{"compound": "C4H12ORe", "space_group": "No. 15", "method": "DFT-HSE06", "size of the largest magnetic moment inside any rhenium atomic sphere [μB]": 0.38}